crystal & space group & functional & remark & energy of mixing from GaSb3SeTe5 and GaSc3SeTe5 in the Pm structure [meV/atom] \\
\hline
GaScSb2SeTe5 & Pm & DFT (PBE) & doubtful: the cell and its end members may not have kept one structure & 6.144 \\